DFT results

Q: What does r2SCAN give for an O atom (bonded to 2 Ga and 1 Zn; 3.11 Å from the defect) at interstitial H (charge -1; as a hydroxyl; nearest metals Ga at 2.4 Å, Zn at 2.5 Å, Ga at 2.5 Å, Zn at 2.7 Å and Zn at 2.8 Å) in amorphous InGaZnO4 (cooled at 3 K/ps) (remark: such values missed their lab check; a learned potential made the glass; it may ionize in a larger cell; metals trap two of the electrons, and in HSE06 such forms are almost never as stable as charge +1; includes a lasting rearrangement of the glass)?
A: The quadrupole coupling C_Q of ¹⁷O is 4.91 MHz and the field-gradient asymmetry η is 0.24.